Q: What does r2SCAN on HSE06 geometries give for gold substituting for indium (Au_In) in bixbyite In2O3 (charge +1, spin 1/2, on the In site with 6 O at a mean 2.18 Å, about Ci symmetry, nucleus: In with 6 O at 2.12 to 2.28 Å, 3.38 Å from the atom with the most spin, mean of 2 alike) (remark: this charge is never the stable one; the isotropic part lacks core polarization)?
A: The Fermi contact hyperfine parameter a of ¹¹⁵In is -54.6 MHz and the anisotropic ¹¹⁵In hyperfine interaction constant b (A∥ = a + 2b) is -0.89 MHz.